* reaction Ru(CH3NC(CH2)NCH3)(Me-amd)(CO)2* → Ru(Me-amd)(CO)2* + CH3NC(CH2)NCH3* on Ru(10-11), Me-amd: N,N'-dimethylacetamidinate: harmonic transition-state theory on RPBE//rev-vdW-DF2 log10 of the forward rate constant in s⁻¹ (200 °C) 8.9, log10 of the forward rate constant in s⁻¹ (300 °C) 9.7, log10 of the forward rate constant in s⁻¹ (400 °C) 10.3, log10 of the backward rate constant in s⁻¹ (300 °C, per site at unit coverages) -3.2
* bond scission in Ti(CH₃)Cl₂* giving TiCl₂* and CH₃* on C49-TiSi₂(021) terminated by Si atoms (lattice constants a < c < b): harmonic transition-state theory on optB88-vdW//rev-vdW-DF2 (remark: the same calculation in rev-vdW-DF2 missed its lab check on barriers; the surface itself rearranges) log10 of the forward rate constant in s⁻¹ (200 °C) 10.8, log10 of the forward rate constant in s⁻¹ (300 °C) 11.2, log10 of the forward rate constant in s⁻¹ (400 °C) 11.5
* Al(CH₃)₂* + MoO₂Cl₂* → Al(CH₃)₂Cl* + MoO₂Cl* on Mo(110): harmonic transition-state theory on optB88-vdW//rev-vdW-DF2 (remark: the same calculation in rev-vdW-DF2 missed its lab check on barriers; only an estimate, as no saddle converged) log10 of the forward rate constant in s⁻¹ (200 °C, per site at unit coverages) 9.0, log10 of the forward rate constant in s⁻¹ (300 °C, per site at unit coverages) 9.5, log10 of the forward rate constant in s⁻¹ (400 °C, per site at unit coverages) 9.9, log10 of the backward rate constant in s⁻¹ (300 °C, per site at unit coverages) 10.3
* elementary step Ir(cyclo[CCH₂CH₂CHCHCH₂CH₂CH])(ads) → Ir(ads) + cyclo[CCH₂CH₂CHCHCH₂CH₂CH](ads) on the Ir(111) surface: harmonic transition-state theory on rev-vdW-DF2 (remark: this method missed its lab check on barriers; the barrier may be too low, as DFT didn't follow the whole path; a much lower path may exist; DFT didn't follow the whole path) log10 of the forward rate constant in s⁻¹ (200 °C) -5.1, log10 of the forward rate constant in s⁻¹ (300 °C) -1.8, log10 of the forward rate constant in s⁻¹ (400 °C) 0.5, log10 of the backward rate constant in s⁻¹ (300 °C, per site at unit coverages) 7.9
* step in which adsorbed CH₃NC(CH₃)NCH and adsorbed O react to give adsorbed CH₃NC(CH₃)NC and adsorbed OH on Rh(111): harmonic transition-state theory on r2SCAN+rVV10//rev-vdW-DF2 (remark: the same calculation in rev-vdW-DF2 missed its lab check on barriers; the slab's lower magnetic state isn't used) log10 of the forward rate constant in s⁻¹ (200 °C, per site at unit coverages) -1.7, log10 of the forward rate constant in s⁻¹ (300 °C, per site at unit coverages) 1.0, log10 of the forward rate constant in s⁻¹ (400 °C, per site at unit coverages) 3.0, log10 of the backward rate constant in s⁻¹ (300 °C, per site at unit coverages) 0.4
* ScBr* → Sc* + Br* step on the mixed Al–Sc-terminated Al₃Sc(111) slab: harmonic transition-state theory on RPBE//rev-vdW-DF2 log10 of the forward rate constant in s⁻¹ (200 °C) 1.2, log10 of the forward rate constant in s⁻¹ (300 °C) 3.1, log10 of the forward rate constant in s⁻¹ (400 °C) 4.5, log10 of the backward rate constant in s⁻¹ (300 °C, per site at unit coverages) 11.8